Calculations on HfZr2NiRh2Al3 (Amm2) with r2SCAN yield a quadrupole coupling size (Zr) of 19.9 MHz, a highest NQR line (Zr) of 5.71 MHz, a field gradient Vzz (Ni) of 2.74 ×10²¹ V/m², a field gradient's asymmetry (Ni) of 0.20, a quadrupole coupling size (Ni) of 10.7 MHz and a highest NQR line (Ni) of 5.40 MHz. Calculations on intermetallic Cu2PtGa (P4/mmm) with r2SCAN yield a quadrupole coupling size (Ga) of 17.3 MHz and a highest NQR line (Ga) of 8.65 MHz.